Simulation summary

TiTa [Cmmm], +2.4% uniaxial strain along [100] by CHGNet 0.3.0 (machine-learned potential) → lowest optical phonon at the zone centre (negative if imaginary) 70.78 cm⁻¹
RbCs₄F₃Br₂ [P4/mmm] by DFT-PBEsol → lowest optical phonon at the zone centre (negative if imaginary) -73.58 cm⁻¹